DFT results

SevenNet-0 (machine-learned potential) gives rhombohedral RuMoN2 [#166] an enthalpy of formation of 0.33 eV atom⁻¹.
WC gives cubic ordered Ga0.25Al0.75N [#215] (-1% biaxial strain in the (001) plane) a V/N of 10.6 Å³ per atom.
GGA-PBEsol gives tetragonal RuCuAl4 [#123] a unit-cell edge length a of 4.271 Å, a cell parameter along the c axis of 5.391 Å, a volumetric mass density of 4.602 g/cm^3, an average nearest-neighbor distance of 2.518 Å, a shortest bond length from Ru to its first coordination sphere of 2.514 Å and a first-shell Ru bond distance (max.) of 2.695 Å.
SevenNet-l3i5+D3(BJ) (machine-learned potential) predicts that Cu2CdGeSe4 [I-42m] has an enthalpy of formation of -0.29 eV atom⁻¹.
r²SCAN predicts that tetragonal CsLiZnF4 [#123] (at 4 GPa) has an average electron effective mass of 0.56 m_0.
HSE predicts that InGa2As3 [I-4m2] has a calculated VBM–CBM gap of 0.88 eV.
GGA-PBE gives tetragonal TiCoGa5 [#123] (at 6 GPa) a unit-cell edge length a of 4.016 Å, a cell parameter along the c axis of 6.428 Å, a volumetric mass density of 7.294 g/cm^3, an average nearest-neighbor distance of 2.504 Å, a shortest bond length from Ga to its first coordination sphere of 2.399 Å and a first-shell Ga bond distance (max.) of 2.840 Å.
WC gives a two-dimensional crystal of BiSbTe3 an electron affinity (EA) of 4.51 eV.